CsGaSn2F8 (P-1); hybrid DFT (HSE06); computed energy band gap 4.0 eV
Er1 La1 S3 (P2_1/m, #11); DFT (r2SCAN); density-of-states mass of conduction electrons 0.49 m0; NC (300 K) 8.6e+18 cm⁻³; energy offset of the second conduction band from the first 0.16 eV; mh 0.79 m0; hole DOS effective mass 0.79 m0; valence band effective density of states Nv at 300 K 1.8e+19 cm⁻³
jadeite (NaAlSi2O6); hybrid DFT (HSE06); computed Eg (direct) 7.43 eV; computed Eg^SOC 7.43 eV
NiRe2O8·4H2O (P-1); r²SCAN+U+rVV10; B/G 1.81; compressional wave velocity 3.07 km s⁻¹; speed of sound (transverse waves) 1.73 km s⁻¹; Debye sound velocity vD 1.93 km s⁻¹; characteristic Debye temperature Θ 260 K; theoretical minimum κL 0.74 W/(m·K)
Ca2 O4 V1 (P2_1/c, #14); r²SCAN+U; second-order elastic constant C46 -11.9 GPa
Lu2Ir2O7 (Fd-3m); DFT (r2SCAN); interband ε2 at 3 eV 0.48; interband ε2 at 5 eV 2.5
Ni1 Rh4 W3 (I4/mmm, #139); DFT (r2SCAN); worst-axis ρ0λ 23.4 ×10⁻¹⁶ Ω m²
Pb1 Sr2 Te3 (Immm, #71); r²SCAN+rVV10 shifted to the HSE06 gap; computed absorption onset relative to the band gap 0.00 eV; lowest photon energy with direct absorption coefficient α_dir ≥ 10 μm⁻¹ 2.24 eV; linear absorption coefficient (direct transitions, 589 nm) 0.00 per μm; η_max of an ideal 0.5 μm thick solar cell (direct transitions only) 18.4 %